Simulation summary

crystal & symmetry & case & theory & remark & surface energy [J/m2] \\
\hline
MgNi$_3$ & No. 194 & (0001) surface plane, 6.2 Å thick & HSE06 & doubtful: it includes the strain energy of another functional's geometry & 1.23 \\
V$_2$Ir$_3$Al & No. 123 & (1 1 0) surface plane, 5.9 Å thick & r2SCAN+SOC & - & 2.89 \\
SrIr4Ga2Ge4 & I-42m & (001) surface, 13.4 Å film & SevenNet-0 (machine-learned potential) & - & 0.81 \\
ordered Hf$_{0.75}$Ti$_{0.25}$P & No. 156 & (11$\bar{2}$0) surface plane, 3.6 Å thick & PBEsol & - & 1.53 \\